Q: What does r2SCANh give for Cu2FeAlO4 (R-3m)?
A: The formation enthalpy is -1.8 eV/atom.

Q: What does r²SCAN give for ScGa2O2 (#14)?
A: The formation enthalpy is -2.2 eV/atom.

Task: estimate the r²SCAN result for Gd2RuO5 (#62).
Answer: formation enthalpy -2.7 eV/atom

Q: What does r2SCAN+rVV10 give for Gd2SnO4 (Immm)?
A: The formation enthalpy is -3.0 eV/atom.

Task: estimate the r²SCAN result for Cu4MgSc4Ti2S12 (#166).
Answer: formation enthalpy -1.5 eV/atom

Task: estimate the r2SCAN+D4 result for Li2WS4 (I-42m).
Answer: formation enthalpy -1.0 eV/atom

Q: What does r²SCAN give for Zn2InO4 (#227)?
A: The formation enthalpy is -1.4 eV/atom.

Task: estimate the r²SCAN result for Y2MgO4 (C2/m).
Answer: formation enthalpy -3.5 eV/atom